Relaxed structures from a DFT study of B at the Σ13 (320)[001] symmetric tilt grain boundary in fcc Cu

They can include metastable forms and reference structures, such as a clean host or a free molecule. Learned potentials proposed many of the starting structures, and made any amorphous part.

A bicrystal and its third vector (BCu150), relaxed in r2SCAN:
151
Lattice="5.3635 6.4461 0 -5.3635 6.4461 0 0 0 25.4159" pbc="T T T"
Cu -1.788 2.502 0
Cu 1.788 2.504 0
Cu -3.575 6.272 0
Cu 0 6.273 0
Cu 3.577 6.274 0
Cu 0.001 8.948 0
Cu -1.788 4.925 1.137
Cu 1.788 4.927 1.135
Cu 0.001 11.371 1.137
Cu 0.001 1.007 1.278
Cu -1.788 7.453 1.278
Cu 1.788 7.452 1.279
Cu 0.001 3.428 1.749
Cu -1.787 9.874 1.749
Cu 1.788 9.873 1.752
Cu -0.001 5.95 2.461
Cu -3.575 5.95 2.462
Cu 3.577 5.951 2.46
Cu -3.575 8.446 2.737
Cu 0 8.445 2.735
Cu 3.576 8.445 2.735
Cu 1.788 4.424 3.445
Cu -1.79 4.424 3.452
Cu 0.003 10.871 3.452
Cu 0.001 0.506 3.836
Cu -1.787 6.952 3.836
Cu 1.788 6.951 3.836
Cu -0.002 2.957 4.305
Cu -1.785 9.403 4.305
Cu 1.788 9.4 4.309
Cu -3.575 5.44 4.907
Cu -0.001 5.437 4.901
Cu 3.578 5.437 4.9
Cu -3.575 7.933 5.29
Cu 0.002 7.93 5.291
Cu 3.574 7.931 5.291
Cu -1.794 3.943 5.883
Cu 1.789 3.945 5.868
Cu 0.007 10.39 5.883
Cu -1.788 6.432 6.342
Cu 1.789 6.428 6.338
Cu 0.001 12.879 6.341
Cu -0.006 2.472 6.791
Cu -1.781 8.918 6.79
Cu 1.788 8.916 6.805
Cu -3.575 4.934 7.404
Cu -0.004 4.931 7.377
Cu 3.581 4.931 7.378
Cu -3.576 7.427 7.774
Cu 0.003 7.421 7.781
Cu 3.573 7.421 7.781
Cu 1.788 3.467 8.333
Cu -1.794 3.458 8.377
Cu 0.008 9.904 8.377
Cu -1.782 5.906 8.849
Cu 1.788 5.915 8.846
Cu -0.005 12.353 8.849
Cu -0.001 1.988 9.22
Cu -1.786 8.434 9.22
Cu 1.788 8.43 9.241
Cu -0.005 4.436 9.912
Cu 3.582 4.437 9.912
Cu -3.575 4.393 9.99
Cu -3.575 6.858 10.198
Cu -0.016 6.925 10.244
Cu 3.592 6.927 10.243
Cu 1.789 3.027 10.798
Cu -1.751 2.969 10.941
Cu -0.037 9.416 10.942
Cu -1.741 5.373 11.434
Cu 1.788 5.461 11.395
Cu -0.046 11.819 11.435
Cu 0.066 1.476 11.556
Cu -1.853 7.921 11.556
Cu 1.788 7.964 11.566
B 1.788 2.217 12.707
Cu 0.152 3.867 12.709
Cu -3.575 6.472 12.709
Cu -0.003 6.619 12.709
Cu 3.579 6.62 12.708
Cu -1.939 10.314 12.709
Cu 1.788 10.342 12.709
Cu 0.066 1.474 13.86
Cu -1.853 7.921 13.86
Cu 1.788 7.965 13.851
Cu -1.741 5.373 13.983
Cu 1.789 5.461 14.023
Cu -0.047 11.819 13.983
Cu -1.75 2.969 14.475
Cu -0.036 9.415 14.476
Cu 1.788 3.027 14.618
Cu -3.575 6.858 15.219
Cu -0.016 6.926 15.174
Cu 3.593 6.925 15.173
Cu -3.575 4.392 15.427
Cu -0.005 4.437 15.504
Cu 3.581 4.436 15.505
Cu -0.001 1.987 16.196
Cu -1.787 8.433 16.196
Cu 1.789 8.429 16.176
Cu -1.782 5.907 16.568
Cu 1.789 5.915 16.571
Cu -0.005 12.352 16.568
Cu -1.795 3.458 17.04
Cu 0.007 9.903 17.039
Cu 1.788 3.466 17.084
Cu -3.575 7.427 17.643
Cu 0.003 7.42 17.636
Cu 3.574 7.42 17.636
Cu -3.576 4.933 18.013
Cu -0.005 4.931 18.038
Cu 3.581 4.93 18.039
Cu -0.006 2.472 18.625
Cu -1.78 8.918 18.625
Cu 1.788 8.915 18.612
Cu -1.788 6.433 19.076
Cu 1.788 6.428 19.078
Cu 0.001 12.878 19.075
Cu -1.794 3.944 19.533
Cu 1.788 3.945 19.548
Cu 0.008 10.389 19.533
Cu -3.575 7.934 20.126
Cu 0.002 7.931 20.126
Cu 3.575 7.931 20.125
Cu -3.575 5.44 20.509
Cu -0.002 5.437 20.515
Cu 3.578 5.437 20.515
Cu -0.001 2.957 21.111
Cu -1.785 9.403 21.111
Cu 1.789 9.4 21.107
Cu 0 0.507 21.579
Cu -1.788 6.953 21.58
Cu 1.789 6.951 21.58
Cu -1.79 4.425 21.964
Cu 1.789 4.425 21.97
Cu 0.003 10.871 21.964
Cu -3.575 8.446 22.679
Cu 0.001 8.446 22.681
Cu 3.576 8.446 22.681
Cu -3.575 5.951 22.954
Cu 0 5.951 22.956
Cu 3.577 5.95 22.955
Cu 0.001 3.428 23.667
Cu -1.787 9.874 23.667
Cu 1.788 9.873 23.664
Cu 0.001 1.007 24.137
Cu -1.788 7.453 24.137
Cu 1.788 7.452 24.136
Cu -1.788 4.925 24.279
Cu 1.788 4.927 24.281
Cu 0.001 11.371 24.279

A bicrystal and its third vector (BCu50), relaxed in r2SCAN:
{"group": "Pm", "cell": {"a": 3.576, "b": 25.547, "c": 6.689, "beta": 105.5}, "sites": [["B", "1b", 0.6716, 0.5, 0.3437], ["Cu", "1a", 0.4874, 0, 0.9748], ["Cu", "1a", 0.6949, 0, 0.3897], ["Cu", "1b", 0.2967, 0.5, 0.594], ["Cu", "1b", 0.5053, 0.5, 0.0109], ["Cu", "2c", 0.0398, 0.1504, 0.0796], ["Cu", "2c", 0.0788, 0.0501, 0.1577], ["Cu", "2c", 0.1163, 0.4546, 0.2329], ["Cu", "2c", 0.1541, 0.3617, 0.3084], ["Cu", "2c", 0.192, 0.2663, 0.384], ["Cu", "2c", 0.2298, 0.1688, 0.4595], ["Cu", "2c", 0.2665, 0.0686, 0.533], ["Cu", "2c", 0.3441, 0.3888, 0.6884], ["Cu", "2c", 0.3833, 0.2893, 0.7668], ["Cu", "2c", 0.4224, 0.1921, 0.8447], ["Cu", "2c", 0.4621, 0.0964, 0.9241], ["Cu", "2c", 0.5352, 0.4019, 0.0707], ["Cu", "2c", 0.576, 0.3053, 0.1522], ["Cu", "2c", 0.6158, 0.2075, 0.2316], ["Cu", "2c", 0.6558, 0.1073, 0.3115], ["Cu", "2c", 0.7323, 0.4248, 0.4649], ["Cu", "2c", 0.769, 0.3272, 0.5382], ["Cu", "2c", 0.8065, 0.2302, 0.6131], ["Cu", "2c", 0.8438, 0.1351, 0.6875], ["Cu", "2c", 0.8827, 0.0445, 0.7653], ["Cu", "2c", 0.9177, 0.4488, 0.8357], ["Cu", "2c", 0.9589, 0.3474, 0.918], ["Cu", "2c", 0.9993, 0.2487, 0.9987]]}
